DFT results

Crystal & Space group & System & Functional & Result \\
\hline
wurtzite ZnO & P63mc & Mg-on-Zn substitution, 0 charge state, C_3v configuration & r²SCAN & mean Mg–O distance (defect Mg to 4 O neighbours) 1.959 Å; total spin magnetic moment 0 μB \\
monoclinic HfO2 & - & Mg-on-Hf substitution, C1 geometry, q = 0 & PBEsol at r2SCAN's lattice & mean Mg–O distance (defect Mg to 4 O neighbours) 2.071 Å; O-O bond distance at the defect site 1.482 Å \\